Task: estimate the r2SCAN+rVV10 result for La₃As₂Se (P3̄m1).
Answer: width of the photon-energy range with hyperbolic dispersion 0.00 eV and mean ε2 over 800–2500 nm (interband only, no Drude term) 0.43

Task: estimate the r²SCAN result for NdCu₄Ag (F4̄3m).
Answer: V/N 15.4 Å3/atom

Task: estimate the r²SCAN result for CaIr₂Ga₅ (Immm).
Answer: ε2^inter(0.5 eV) 48, ε2^inter(0.75 eV) 43, ε2^inter(1 eV) 40, ε2^inter(1.25 eV) 29, ε2^inter(1.5 eV) 23 and ε2^inter(2 eV) 16

Q: What does r²SCAN give for Y12SnSi4S28 (P1)?
A: The compression modulus is 69 GPa.

Task: estimate the r²SCAN result for SrLaCuOsO₆ (P1).
Answer: E_hull 16 meV atom⁻¹, cohesive energy 5.67 eV per atom, mass per unit volume 7.70 g/cc and formation energy with SOC -2.190 eV per atom

Task: estimate the r²SCAN result for Ca₂Au₃Si (Pmm2).
Answer: V/N 21.8 Å3/atom

Q: What does r²SCAN give for YSbO₄ (P2₁/c)?
A: The mh* (∥ b) is 5.0 m0, the hole mass mh at 5 degrees from [101] is 5.4 m0 and the hole mass mh at 6 degrees from [101̄] is 8.0 m0.

Task: estimate the r2SCAN+U result for InVF₃ (Pm3̄m).
Answer: B/G 2.71, longitudinal wave velocity 4.85 km s⁻¹, shear wave velocity 2.41 km s⁻¹, mean sound speed 2.71 km s⁻¹, Debye temperature θD 329 K and minimal lattice thermal conductivity (k_min) 0.90 W/m-K

Q: What does HSE06 give for Cs₃NaCd₂F₉ (P3̄m1)?
A: The calculated Eg is 0.00 eV.

Q: What does r²SCAN give for Co₃InSnS₂ (R3̄m)?
A: The occupied Sn 5s band center relative to the valence band maximum is -7.61 eV, the 5p-projected electron count per Sn site in the occupied bands is 2.5, the occupied Sn 5p band center relative to the valence band maximum is -3.74 eV, the 3p-projected electron count per S site in the occupied bands is 4.5 and the occupied S 3p band center relative to the valence band maximum is -4.79 eV.

Q: What does r2SCAN+rVV10 give for BaCaRh₂Si₂ (P4mm)?
A: The Ba magnetic moment is 0.04 Bohr magnetons.

Q: What does r2SCAN+rVV10 give for Ta₂Te₃Se (P6̄m2)?
A: The magnitude of ms(Ta) with SOC is 0.31 Bohr magnetons and the spin contribution to the total magnetic moment with SOC is 1.09 μB per formula unit.